{"compound": "VSiC₂", "space_group": "P6₃mc", "method": "r2SCAN", "density of states at the Fermi level [states/eV per atom]": 0.491}
{"compound": "LuGaO3", "space_group": "I4/mcm", "method": "HSE06@PBE", "computed smallest direct gap [eV]": 5.378}